First-principles data

formula	space group	case	method	remark	result
conversion of HF and Si(NH$_2$)$_3$(OSiH$_3$) to SiF(NH$_2$)$_3$ and SiH$_3$(OH) in an aqueous medium	-	undissociated species, c = 1 mol/L, pure H2O as implicit solvent only	ωB97M-V/C-PCM//B3LYP-D4	checked against only a few measurements	reaction Gibbs energy Δ$_r$G at 25 °C -35.8 kJ mol⁻¹
Ta(HBr)(NH$_2$)Br$_2$ adsorbed on the N-terminated (10$\bar{1}$1) surface of ε-TaN	-	-	rev-vdW-DF2	this method missed its lab check; some starts fell apart, so it may be short-lived	formation energy taking Ta(s), HBr(g), NH$_3$(g) and H$_2$(g) as the reference states -5.67 eV
unsupported 6-cation-layer Hf$_{0.5}$Zr$_{0.5}$O$_2$ (100) slab cleaved from the monoclinic P21/c phase	-	alternating planes of hafnium and zirconium, uptake of 2 HCl per 27 Å² cell on each face	r²SCAN on r²SCAN+rVV10 geometries	not checked against measurements	surface energy (mean of both faces, relative to the crystal and free HCl at 0 K) -0.17 J/m^2; E − E$_{ref}$ (ref.: bulk monoclinic P21/c with isolated HCl at 0 K) -48.3 meV per cation; binding energy per adsorbed HCl relative to the pristine film (negative for favorable binding) -1.717 eV
ScCuGe	P-62m	r2SCAN structure	HSE06 + Boltzmann transport with a constant mean free path	the same calculation in r2SCAN missed its lab check; the mean Hall coefficient's sign depends on the scattering that is assumed; so anisotropic that a polycrystal's value can lie far from the mean	ordinary Hall coefficient R$_0$ at 295 K in a weak field parallel to a (negative for electron-like carriers) -24.8 ×10⁻¹⁰ m³/C; initial slope dρ_H/dB of the ordinary Hall resistivity at 295 K for B ∥ c (negative if electron-like) 41.8 ×10⁻¹⁰ m³/C; ordinary R$_H$ at 295 K (low-field limit, directional average, negative if electron-like) -2.57 ×10⁻¹⁰ m³/C
InSe (monolayer, freestanding) with NH in place of one selenium atom	-	-	r²SCAN+rVV10	a lower bound, as the guest's own compounds aren't counted; not checked against measurements	formation energy of the neutral defect under In-rich conditions, with N from N$_2$ gas and H from H$_2$ gas -0.52 eV; formation energy of the neutral defect under Se-rich conditions, with N from N$_2$ gas and H from H$_2$ gas 0.68 eV
the aqueous equilibrium [LaF(H2O)8]²⁺ + F⁻ ⇌ [LaF2(H2O)6]⁺ + 2 H2O	-	-	LC-ωPBE-D3(BJ)/SMD//B3LYP-D4 with no outer waters	the same calculation in ωB97M-V/SMD missed its lab check; the method's mean absolute error on like measurements is 8.8 log units	log10 of the association constant at 25 °C 14.3
α-cristobalite SiO$_2$(101) slab with single (Q3) silanols at a coverage of 4.9 nm⁻²	-	F atom (bonded to Si of the surface) of reacted XeF2 (split into FHOXe (with OH from the slab, with no bond to the surface) and F (on Si)), at a coverage of 0.61/nm²	r²SCAN on r²SCAN+rVV10 geometries	other products may be lower	F Bader charge (ground state) -0.85 e; Bader charge of F with the core hole (hole charge included) -0.02 e; extra electrons in the adsorbate's Bader volumes with the core hole relative to the ground state (overestimate of charge transfer) 0.12
c-Si	-	interstitial Sc, charge +2, spin 1/2, about C3v symmetry, nucleus: Si with 4 Si at 2.34 to 2.48 Å and 1 Sc at 2.83 Å, 2.83 Å from the atom with the most spin, mean of 3 alike	HSE06	the isotropic part lacks core polarization	²⁹Si principal hyperfine coupling constant (smallest in magnitude) 1.53 MHz; ²⁹Si principal hyperfine coupling constant (intermediate in magnitude) 2.17 MHz; largest-magnitude principal value of the ²⁹Si hyperfine tensor -21.7 MHz